formula & space group & functional & width of the photon-energy range with hyperbolic dispersion [eV] & average imaginary part of the interband relative permittivity (800–2500 nm) \\
\hline
Ca$_{3}$Ag$_{2}$Ga$_{7}$ & R$\bar{3}$m & DFT (r2SCAN) & 0.00 & 44 \\